Formula & Case & Theory & Remark & Result \\
\hline
amorphous Ga-Zn-O with Ga:Zn = 5:1 & H atom (neighbours Ga at 1.62 Å (which has 3 O), Zn at 1.79 Å (3 O); nearest O at 2.58 and 2.61 Å) at an O vacancy with one H 2.2 Å away (charge 0; as H on metal; the missing O was bonded to 2 Ga and 1 Zn; the metals nearest to the vacant site are Ga at 1.8 Å, Ga at 2.0 Å, Zn at 2.4 Å, Ga at 3.1 Å and Ga at 3.1 Å) & HSE06 on r2SCAN geometries & a learned potential made the glass; this form is never the stable one in HSE06 & site-projected s spin magnetisation (PAW sphere) 0.001 electrons \\
low-density amorphous InGaZnO$_4$ (5.24 g/cm³) & O atom (neighbours Zn at 1.95 Å (which has 3 O), Ga at 1.97 Å (5 O), Zn at 2.02 Å (5 O), In at 2.26 Å (4 O); H at 2.12 Å; 2.12 Å from the defect) at an O vacancy with one H 3.9 Å away (charge 0; as H on metal; the missing O was bonded to 1 In, 2 Ga and 1 Zn; the metals nearest to the vacant site are In at 2.0 Å, Zn at 2.3 Å, Zn at 2.4 Å, In at 2.6 Å and Zn at 3.5 Å) & HSE06 on r2SCAN geometries & a learned potential made the glass; it may ionize in a larger cell; this form is never the stable one in HSE06 & site-projected s spin magnetisation (PAW sphere) 0.010 electrons; l = 1 projected spin population in the atom's PAW augmentation sphere 0.050 electrons \\